Simulation summary

GGA-PBEsol predicts that Mg5Cd2Se7 (space group Immm) has an average electron effective mass of 0.33 m0. LDA predicts that a neutral vacant iodine site in 2H-PbI2 (space group P-3m1) (-3% biaxial (0001) strain, 27-atom supercell, Pb-rich conditions) (remark: doubtful: it includes the strain energy of another functional's geometry) has a formation energy E_f of 1.31 eV. PET-OMat-S (machine-learned potential) predicts that a neutral vacant lanthanum site in fluorite-type LaH2 (space group Fm-3m) (48-atom simulation cell, H-rich chemical potentials) has a formation energy E_f of 1.23 eV. GGA-PBEsol gives a neutral copper interstitial in PbCl2 (space group Fm-3m) (24-atom simulation cell, Cl-rich chemical potentials) a formation energy E_f of 2.46 eV.